GeSi₆C [R3m] (+0.8% uniaxial strain along [1-100]) was studied in HSE06, where its density of states N(E) averaged over approximately EF ± 0.2 eV equals 0.020 states/eV per atom, its strain-induced change in total energy equals 0.595 meV per atom and its longitudinal stress in uniaxial tension (+) or compression (−) equals 1.339 GPa. Within HSE06, AlInCdSe₃Te [P1] (+1.2% uniaxial strain along [100]) is found to have a calculated minimum vertical band gap of 2.138 eV. ScCa₂O₃ [Immm] was studied in LDA, where its volume per atom equals 12.0 Å³/atom. Within GFN1-xTB (tight binding), GeSiC [P3m1] (at 9 GPa) is found to have a volume per atom of 14.3 Å³/atom. PbSnRh₁₀ [C2/m] was studied in PET-OMAD-S (machine-learned potential), where its Voigt–Reuss–Hill shear modulus equals 103.8 GPa, its Hill Young's modulus EH equals 270.2 GPa, its largest normal-mode wavenumber at the simulation cell's Brillouin-zone center equals 232.3 cm^-1, its mixing energy relative to Rh₅Sn and Rh₅Pb in the Cmmm structure equals 3.040 meV per atom, its Poisson's ratio νH in the Hill approximation equals 0.301 and its speed of sound (longitudinal, polycrystalline) equals 5.334 km/s. AgPt₃ [Cmmm] was studied in r2SCAN (remark: without LO-TO splitting), where its maximum zone-center phonon frequency (no LO-TO splitting) equals 208 cm^-1. CuZnIn2 [P63/mmc] was studied in HSEsol, where its density of states N(E) averaged over approximately EF ± 0.2 eV equals 0.310 states/eV per atom. Within PBEsol, Al₂GaN₃ [Immm] (at 2 GPa) (remark: without LO-TO splitting) is found to have a maximum zone-center phonon frequency (no LO-TO splitting) of 652 cm^-1.